First-principles data

PBEsol gives Ti at the Σ3 (111) symmetric tilt boundary about [1-10] in bcc W (with 1.44 solute atoms per square nanometre) (remark: the same calculation in r2SCAN missed its lab check; the solute's site lies off the boundary plane) a segregation energy at the most favorable segregation site, referenced to the lowest-energy bulk W site (negative means segregation is favorable) of 0.21 eV.